rev-vdW-DF2 run on RePt₃S₈ [C2/m, no. 12] finished: density of states within about 0.4 eV of the Fermi level = 0.382 states/eV per atom
DFT-LDA run on Si3C2Ge [Cm], +1.5% biaxial strain in the (001) plane finished: density of states within about 0.4 eV of the Fermi level = 0.137 states/eV per atom, energy relative to the unstrained cell = 5.016 meV/atom, mean in-plane stress, positive in tension = 4.038 GPa
DFT-LDA run on TiNb₂MoS₈ [Imm2, no. 44], pressurized to 1 GPa finished: density of states within about 0.4 eV of the Fermi level = 0.656 states/eV per atom
MS-PBEl run on Ti3RuCoCu [I4/mmm], I4/mmm order with 100% unlike pairs finished: density of states within about 0.4 eV of the Fermi level = 0.760 states/eV per atom, spin polarisation near the Fermi level = 18.48 %, largest spin moment on one atom = 1.223 μB
SOGGA run on PtCo₃Ga₄ [R3, no. 146], FM finished: density of states within about 0.4 eV of the Fermi level = 0.812 states/eV per atom, spin polarisation near the Fermi level = -31.91 %, largest spin moment on one atom = 0.690 μB
mTASK run on Sn₃SSe₃Te₂ [P3m1, no. 156], ordered, space group P3m1, 0% unlike pairs finished: density of states within about 0.4 eV of the Fermi level = 0.132 states/eV per atom
DFT (PBEsol) run on TiWCo₅RuAl₄ [Pmmm, no. 47] finished: density of states within about 0.4 eV of the Fermi level = 0.585 states/eV per atom, spin polarisation near the Fermi level = 13.95 %, largest spin moment on one atom = 0.637 μB
DFT-LDA run on MnFe₃N₄ [Fmm2, no. 42] finished: density of states within about 0.4 eV of the Fermi level = 0.825 states/eV per atom
DFT (PBEsol) run on CuVO₃ [Im3̄, no. 204], +0.8% biaxial strain parallel to (111) finished: density of states within about 0.4 eV of the Fermi level = 0.560 states/eV per atom, energy relative to the unstrained cell = 1.061 meV/atom, mean in-plane stress, positive in tension = 2.655 GPa
HSE12s run on NbV₂W₉ [Immm, no. 71], [010]–[001] shear strain: +5.4% finished: density of states within about 0.4 eV of the Fermi level = 0.359 states/eV per atom, energy relative to the unstrained cell = 15.12 meV/atom, shear stress = 5.626 GPa
DFT (PBEsol) run on InSnSb [Cm] finished: density of states within about 0.4 eV of the Fermi level = 0.452 states/eV per atom
r2SCAN+SOC run on La₆GeTe₃S₂ [C2/m, no. 12], +1.2% [010] uniaxial strain finished: density of states within about 0.4 eV of the Fermi level = 0.464 states/eV per atom
r2SCAN meta-GGA run on MgLaPtIn₃ [Pmma, no. 51], -3% biaxial strain parallel to (001) finished: density of states within about 0.4 eV of the Fermi level = 0.320 states/eV per atom, energy relative to the unstrained cell = 22.29 meV/atom, mean in-plane stress, positive in tension = -5.248 GPa
DFT (PBEsol) run on Nb₆ON₅ [I4/mmm, no. 139] finished: density of states within about 0.4 eV of the Fermi level = 0.597 states/eV per atom
DFT (PBEsol) run on Ta₂Ir₅RuSi₄ [I4/mmm, no. 139] finished: density of states within about 0.4 eV of the Fermi level = 0.482 states/eV per atom
r2SCAN meta-GGA run on IrSn [P2₁/c, no. 14] (remark: doubtful: the average over energy may be far from the value at the Fermi level itself, and can even change the other way) finished: density of states within about 0.4 eV of the Fermi level = 0.207 states/eV per atom